formula	symmetry	case	functional	remark	result
D022 VAl3	I4/mmm	+1% biaxial strain in the (110) plane	HSE06	-	density of states within about 0.2 eV of the Fermi energy 0.118 states/eV per atom; ΔE vs. the undeformed cell 2.961 meV per atom; avg. in-plane stress (+ = tension) 3.266 GPa
CrMoB2	Amm2	-	M06-SX	-	density of states within about 0.2 eV of the Fermi energy 0.302 states/eV per atom; average vF 7.272 10⁵ m/s
PdAg2Se	Cmcm	-2.25% biaxial strain in the (001) plane, other dimensions held	LDA	-	density of states within about 0.2 eV of the Fermi energy 0.134 states/eV per atom
Sr2TiMoO6	Fm-3m	-	PBEsol	-	density of states within about 0.2 eV of the Fermi energy 0.315 states/eV per atom; GH 103.0 GPa; Young's modulus (Voigt–Reuss–Hill average) 262.1 GPa; C11 366.4 GPa; C12 104.5 GPa; C44 87.70 GPa
Mg6Rh2Pt	P-3m1	-2% biaxial strain in the (0001) plane	WC+SOC	-	density of states within about 0.2 eV of the Fermi energy 0.287 states/eV per atom
MnFeCo2Ni4	Pmm2	-	PBEsol	-	density of states within about 0.2 eV of the Fermi energy 1.005 states/eV per atom; spin polarization P close to the Fermi level -9.03 %; largest single-site spin moment (m_max) 3.005 Bohr magnetons
La5SbBi4	I4/m	-2% uniaxial strain along [001]	PBEsol	-	density of states within about 0.2 eV of the Fermi energy 0.150 states/eV per atom; ΔE vs. the undeformed cell 6.316 meV per atom; axial stress under uniaxial loading (tensile positive) -2.999 GPa
Zr5Ni4Al	P4/m	+0.8% uniaxial strain along [110]	PBEsol	-	density of states within about 0.2 eV of the Fermi energy 0.703 states/eV per atom; ΔE vs. the undeformed cell 0.342 meV per atom; axial stress under uniaxial loading (tensile positive) 0.985 GPa
CuPtPd4Au2	I4/mmm	-	HSE06	-	density of states within about 0.2 eV of the Fermi energy 0.600 states/eV per atom
Ca2IrO4	I4/mmm	on the lattice of Sr2IrO4	LDA	-	density of states within about 0.2 eV of the Fermi energy 0.524 states/eV per atom
Al4NAs3	Amm2	-	r2SCAN	-	density of states within about 0.2 eV of the Fermi energy 0.077 states/eV per atom
CsCl-type CoSi	Pm-3m	-	LDA	-	density of states within about 0.2 eV of the Fermi energy 0.992 states/eV per atom; average vF 2.525 10⁵ m/s; spin polarization P close to the Fermi level -38.16 %; largest single-site spin moment (m_max) 0.306 Bohr magnetons
FeCo2Sn	P4/mmm	-	optPBE-vdW	-	density of states within about 0.2 eV of the Fermi energy 0.814 states/eV per atom; average vF 2.610 10⁵ m/s; spin polarization P close to the Fermi level -48.87 %; largest single-site spin moment (m_max) 2.830 Bohr magnetons
C15 EuRh2	-	-3.6% biaxial strain in the (001) plane, other dimensions held	r2SCAN	-	density of states within about 0.2 eV of the Fermi energy 2.044 states/eV per atom; spin polarization P close to the Fermi level 77.11 %; largest single-site spin moment (m_max) 6.414 Bohr magnetons; ΔE vs. the undeformed cell 50.90 meV per atom; avg. in-plane stress (+ = tension) -13.45 GPa
MnPd2Zn	Fm-3m	-	PBEsol	-	density of states within about 0.2 eV of the Fermi energy 0.568 states/eV per atom; average vF 5.045 10⁵ m/s; spin polarization P close to the Fermi level -38.53 %; largest single-site spin moment (m_max) 3.691 Bohr magnetons
ScAuPd4	F-43m	on the lattice of ErAuPd4	PBEsol	doubtful	density of states within about 0.2 eV of the Fermi energy 0.647 states/eV per atom